{"compound": "ZrNi2", "space_group": "Fd-3m", "system": "Ag substituting for Ni, 1 in 16", "method": "GGA-PBEsol", "substitution energy E_sub [eV]": 1.31}